First-principles data

Calculations on Al(C2H5)2* → Al(C2H5)* + C2H5* on the Al/Cu-terminated θ-CuAl2(101) surface with rev-vdW-DF2 yield a TS Al···C distance (bond cleavage) of 2.47 Å, an imaginary frequency of the transition state (magnitude, rigid slab) of 73 1/cm, a q_Bader(ads) at the TS of 0.04 e and a zero-point vibrational energy correction to the forward reaction barrier of -0.02 eV.